DFT results

DFT (LDA) gives Nb substituting for Ta (Nb_Ta) in trigonal TaZrS2Te2 (No. 156) (substitution level 1/4) an average DOS within approximately ±0.4 eV of the Fermi level of 0.499 states/eV per atom.
MVS gives Hf substituting for Nb (Hf_Nb) (site 1 of 2) in rhombohedral Nb3CN2 (No. 155) (substitution level 1/24) an average DOS within approximately ±0.4 eV of the Fermi level of 0.351 states/eV per atom.
hybrid DFT (HSE06) gives BaPdSiGe2 (I4mm) an average DOS within approximately ±0.4 eV of the Fermi level of 0.297 states/eV per atom.
DFT (r2SCAN) predicts that Ni substituting for Fe (Ni_Fe) in tetragonal FeMoV2 (No. 123) (substitution level 1/8) (remark: doubtful: the cells may be in different spin or electronic states, so their differences needn't come from the stated change) has an average DOS within approximately ±0.4 eV of the Fermi level of 0.685 states/eV per atom, a spin polarization ratio near the Fermi energy of 3.07 %, a net spin magnetic moment per cell of 2.317 μB and a largest local spin magnetic moment μ_spin of 2.418 μB.
hybrid DFT (HSE06) gives a neutral Zn-on-Zr antisite (Zn_Zr) (next to 1 Hf, 12 Zn and 3 Zr) in monoclinic Zn8NbZr2Hf (No. 8) (36-atom supercell) an average DOS within approximately ±0.4 eV of the Fermi level of 0.590 states/eV per atom.
r2SCAN+SOC gives monoclinic V4ZrHf3C6N2 (No. 6) an average DOS within approximately ±0.4 eV of the Fermi level of 0.371 states/eV per atom.
DFT (r2SCAN) gives the neutral Pt vacancy (V_Pt) in cubic Cu4PtNb (No. 216) (24-atom supercell) (remark: doubtful: the average over energy may be far from the value at the Fermi level itself, and can even change the other way) an average DOS within approximately ±0.4 eV of the Fermi level of 0.500 states/eV per atom.
WC predicts that a neutral Zr interstitial in Zr2Sn (Pnma) (24-atom cell) has an average DOS within approximately ±0.4 eV of the Fermi level of 0.847 states/eV per atom.